DFT results

With scalar-relativistic r²SCAN, we obtain for the chromium–krypton neutral-atom pair in isolation (lowest-lying state found, measured from the free-atom dissociation limit) (remark: not checked against measurements) an interaction energy (2 Å apart) of 2.643 eV, an interaction energy (2.2 Å apart) of 1.235 eV, an interaction energy (2.4 Å apart) of 0.591 eV, an interaction energy (2.6 Å apart) of 0.290 eV, an interaction energy (2.8 Å apart) of 0.143 eV and an interaction energy (3 Å apart) of 0.067 eV.

Calculations on the gas-phase dipolar dissociation e⁻ + GaH2(AsH3) → GaH2⁻ + AsH3⁺ + e⁻ with ωB97M-V//ωB97X-D3(BJ) (remark: not checked against measurements) yield a thermochemical threshold energy at 0 K of 8.82 eV.

Calculations on a Hf atom (in HfI3; bonded to 3 I, and to 2 O and 2 Ir of the surface) of reacted HfI4 (split into HfI3 (on Ir and O) and I (on Ir)) on (2×2)-O_fcc/Ir(111) at θ_O = 0.25 (at a coverage of 0.98/nm²) with r²SCAN ΔSCF on r²SCAN+rVV10 geometries (remark: not checked against measurements; other products may be lower; less sure for a transition metal in a compound) yield a core-level Hf 4f7/2 binding-energy shift (relative to Hf bonded to 4 I in gaseous HfI4, after adding the adsorbate-free surface's work function) of -2.24 eV, an initial-state part of the Hf 4f7/2 shift (relative to Hf bonded to 4 I in gaseous HfI4, after adding the adsorbate-free surface's work function) of -0.51 eV and a final-state (screening) part of the Hf 4f7/2 shift (relative to Hf bonded to 4 I in gaseous HfI4, after adding the adsorbate-free surface's work function) of -1.73 eV.

With ωB97X-D3(BJ), we obtain for gaseous SiH2(PH3) (name: dihydrido(phosphine)silicon) a Hirshfeld charge on the Si atom of -0.09 e, a Hirshfeld charge on each lone H on the central Si of -0.10 e and a Hirshfeld charge on the phosphine ligand of 0.29 e.

With LAK on r²SCAN geometries, we obtain for a Ga atom (bonded to 4 O; 3.12 Å from the defect) at interstitial H (charge -1; as a hydroxyl; nearest metals In at 2.6 Å, Zn at 2.6 Å, Ga at 3.0 Å, Ga at 3.0 Å and Ga at 3.1 Å) in underdense amorphous InGaZnO4 of density 5.24 g/cm³ (remark: such values missed their lab check; a learned potential made the glass; metals trap two of the electrons, and in HSE06 such forms are almost never as stable as charge +1) a quadrupole coupling C_Q of ⁷¹Ga of 24.9 MHz.

Calculations on the (111) surface plane of TiSi (titanium monosilicide) (space group #62) (outer planes as cut: Ti/Si/Ti/Si at depths of 0.0/0.3/0.4/1.0 Å, axes: 6.5 × 3.6 × 5.0 Å) with RPBE//rev-vdW-DF2 (remark: not checked against measurements) yield a work function of 3.61 eV.

Calculations on dissociative electron ionisation of an isolated MoO2Cl(OH) molecule giving neutral MoOCl(OH), O⁺ and 2 outgoing electrons with B2GP-PLYP-D3(BJ)//ωB97X-D3(BJ) (remark: not checked against measurements) yield a thermochemical threshold energy at 0 K of 20.22 eV.

With PBEsol ΔSCF on r²SCAN+rVV10 geometries, we obtain for a surface N atom (bonded to 3 Ta, and to Hf of the adsorbate; 0.7 Å above the adsorbate-free surface's top heavy atom) beside intact adsorbed HfCp(NMe2)3 on bare cubic TaN(100), distorted (coverage 0.65 per nm²) (remark: its lab check passed, but had no case like this; the thin slab distorts; the surface is metastable, as it has a lower form; the slab is probably too thin, so it may be 0.4 eV off; a bond of the surface opens) a core-level N 1s binding energy (from the Fermi level, calibrated to one measured line) of 396.88 eV and a core-level N 1s binding-energy shift (relative to the substrate's own line) of -1.76 eV.

With ωB97X-D3(BJ), we obtain for gas-phase ligand exchange between Ni(TMEDA)Cl2 and SiH2Cl2 to give NiH(TMEDA)Cl and SiHCl3 (tmeda: tetramethylethylenediamine) an activation entropy at 298 K and 1 bar (from separated reactants, triplet path) of -191.6 J/(mol K) and a zero-point contribution to the activation enthalpy (from separated reactants, triplet path) of 7.1 kJ/mol.

With PBEsol on r²SCAN+rVV10 geometries, we obtain for perovskite-structured BaSnO3 (R-3m phase, (111) film, biaxial strain of +2%, a ≤ b ≤ c in pseudocubic notation) (remark: not checked against measurements; functionals give different space groups) a mean Born effective charge of Ba along a of 2.76 e, a mean Born effective charge of Ba along b of 2.76 e, a mean Born effective charge of Ba along c of 2.76 e, a mean Born effective charge of Sn along a of 4.48 e, a mean Born effective charge of Sn along b of 4.48 e and a mean Born effective charge of Sn along c of 4.48 e.

Calculations on the gas-phase reaction MoCl5(NMe2) → MoCl5 + NMe2 with r²SCAN-D4//PBE0-D3(BJ) (remark: not checked against measurements; the program warned about an electronic state) yield a bond dissociation enthalpy at 298 K of 150.9 kJ/mol.

With HSE06 on r²SCAN geometries, we obtain for an In atom (bonded to 6 O; to 5 O without the defect; 3.64 Å from the defect) at an O vacancy holding one H (charge -1; as H on metal; the missing O was bonded to 3 In; nearest metals Ga at 1.6 Å, In at 2.1 Å, In at 2.1 Å, In at 2.2 Å and In at 3.9 Å) in amorphous phase of In-Ga-Zn-O with 10:1:1 cation stoichiometry (remark: such values missed their lab check, which had only other elements; a learned potential made the glass; it may ionize in a larger cell; metals trap two of the electrons, and in HSE06 such forms are almost never as stable as charge +1) a quadrupole coupling C_Q of ¹¹⁵In of -161 MHz.

Calculations on gaseous SnBr2I⁺ (singlet, cation of: dibromoiodotin) with ωB97X-D3(BJ) yield a harmonic wavenumber (mode 1 of 6 in ascending order) of 61 cm-1, a harmonic wavenumber (mode 2 of 6 in ascending order) of 71 cm-1, a harmonic wavenumber (mode 3 of 6 in ascending order) of 81 cm-1, a harmonic wavenumber (mode 4 of 6 in ascending order) of 219 cm-1, a harmonic wavenumber (mode 5 of 6 in ascending order) of 323 cm-1 and a harmonic wavenumber (mode 6 of 6 in ascending order) of 340 cm-1.

With scalar-relativistic r²SCAN, we obtain for the rhodium–rhenium neutral-atom pair in isolation (lowest-energy electronic state found) an energy of the next electron configuration found above the lowest (1 Å apart) of 0.26 eV, an energy of the next electron configuration found above the lowest (1.1 Å apart) of 0.08 eV, an energy of the next electron configuration found above the lowest (1.2 Å apart) of 0.25 eV, an energy of the next electron configuration found above the lowest (1.3 Å apart) of 0.65 eV, an energy of the next electron configuration found above the lowest (1.4 Å apart) of 0.17 eV and an energy of the next electron configuration found above the lowest (1.5 Å apart) of 0.17 eV.

With HSE06, we obtain for P on Si's site next to P on Si's site in α-quartz SiO2 (space group P3221) (charge +1, spin 1/2, about C1 symmetry, nucleus: O with 1 P at 1.60 Å and 1 Si at 1.64 Å, 1.6 Å from the atom with the most spin) (remark: this charge is never the stable one) an isotropic ¹⁷O hyperfine coupling a of -105 MHz, an axial ¹⁷O hyperfine coupling b (A∥ = a + 2b) of -26.2 MHz, a quadrupole coupling eQVzz/h of ¹⁷O of -6.38 MHz, a field-gradient asymmetry η of 0.36, a net spin on the atom (in its Voronoi cell) of 0.149 electrons and a net s spin on the atom (in its PAW sphere) of 0.012 electrons.

Calculations on a Ga substitutional on Al next to a H interstitial (Ga_Al–H_i) in alpha-alumina (space group #167) (charge +1, atom: Ga with 6 O at 1.86 to 2.28 Å, part of the defect) with HSE06 ΔSCF on r²SCAN geometries (remark: such values missed their lab check, which had only other elements) yield a core-level Ga 2p binding-energy shift (relative to Ga on Al's site at charge 0) of 0.70 eV.